First-principles data

HSE06 on r²SCAN geometries predicts that an O atom (bonded to 2 In and 1 Zn at 1.92 to 2.05 Å) in a-InGaZnO4 at a low density of 5.24 g/cm³ (melt-quench model no. 1, without defects) (remark: such values missed their lab check; a learned potential made the glass; the sign means little, as η is near 1) has a quadrupole coupling C_Q of ¹⁷O of -5.60 MHz.
HSE06 at r²SCAN's lattice gives C replacing O (C(O)) in low quartz (silica) (charge 0, C1 symmetry, atom: the defect's C, with 2 Si as neighbours) a single-atom (Einstein) wavenumber (stiffest axis, with all other atoms held) of 1014 cm-1.